O vacancy in a-InGaZnO4 (quench rate 270 K/ps), averaged across sites
functional: HSE06 (relaxed in HSE06)
remark: a learned potential made the glass; not checked against measurements
lowest single-hop migration barrier of the vacancy in charge state +2: 0.68 eV